Computed values

perovskite phase of SrTiO3, (111) film at +1% biaxial strain, space group Cc, pseudocubic axes a ≤ b ≤ c by r²SCAN+rVV10 (remark: not checked against measurements; functionals disagree on how polar it is; the cell is polar, so this may be a frozen ferroelectric's response; omits the quantum motion that keeps real SrTiO3 non-polar) → ionic polarization from formal charges 14.6 μC/cm²
one Al atom on an ideal, vacancy-free InSe ML membrane (freestanding), where it lands, in a periodic sheet of 64 atoms by HSE06+rVV10 on r²SCAN+rVV10 geometries (remark: the spin state depends on the k-mesh) → highest filled level relative to the vacuum (on the atom's side) -4.02 eV, lowest empty level relative to the vacuum (on the atom's side) -3.88 eV
amorphous InGaZnO4 of low density (4.75 g/cm³), O atom (bonded to 2 In and 1 Ga at 1.88 to 2.20 Å), defect-free, quenched sample 2 by LAK on r²SCAN geometries (remark: such values missed their lab check; a learned potential made the glass) → quadrupole coupling C_Q of ¹⁷O 4.72 MHz
breaking of the Al-Sb bond in a cluster model of AlSb, Al(OH)2(H2O)-SbH2, on reaction with H3PO4 in the aqueous phase, 3 further explicit waters, etchant at 1 mol/L, a path on which the metal first binds the new group by LC-ωPBE-D3(BJ)/SMD//B3LYP-D4 (remark: this method missed its lab check; the metal has fewer neighbors than in many solids, so may react far more easily than its film; the metal may hold too few waters; ωB97M-V's barriers on metals are below measured ones) → Gibbs energy barrier at 25 °C (largest rise from the reactants or any minimum reached first) 41.0 kJ/mol, log10 of the Eyring rate per bond in s⁻¹ (25 °C, 1 mol/L of etchant) 5.6
copper–ligand bond scission Cu(CF3C(O)CC(CF3)O)* → Cu* + CF3C(O)CC(CF3)O* on Al-terminated θ-CuAl2(001) by harmonic transition-state theory on optB88-vdW//rev-vdW-DF2 (remark: the same calculation in rev-vdW-DF2 missed its lab check on barriers; the surface itself rearranges) → log10 of the backward rate constant in s⁻¹ (300 °C, per site at unit coverages) 5.4
N,N'-di-tert-butylacetamidine adsorbed on bare Cu(111), coverage 0.67 per nm², intact by r²SCAN+rVV10 → net Bader charge on the adsorbate 0.02 e, work function change on adsorption -1.17 eV
gaseous S2, name: disulfur by ωB97M-V//ωB97X-D3(BJ) → ground-state spin multiplicity 3
GaAs (gallium arsenide), H(i)–Be(Ga) center, charge 0, C3v symmetry, local vibrational mode: the 2nd highest of 4, 2-fold degenerate by PBEsol at r²SCAN's lattice → harmonic wavenumber (64-site cell, one k-point) 564 cm-1